Within ωB97M-V//r2SCAN+rVV10, GaEt3 adsorbed on Si(100)-(2×1), with one Cl on each dimer atom (coverage 0.85 per nm², reacted: split into GaC4H10Cl (with Cl from the surface, unbound) and C2H5 (on Si), 1 Ga-C bond opened) (remark: not checked against measurements; other products may be lower) is found to have a reactive adsorption energy from the gas (negative if exothermic) of -1.50 eV.